Computed values

BaCu3InS4 (#40); DFT (r2SCAN); average volume per atom: 21.1 Å³ per atom
MnHf3N3 (#123); DFT (r2SCAN); maximum local magnetic moment: 2.13 μB; net magnetization: 0.26 T; absolute value of the spin polarization at EF: 24 %; E(lowest non-FM order) − E(FM): 60 meV per magnetic atom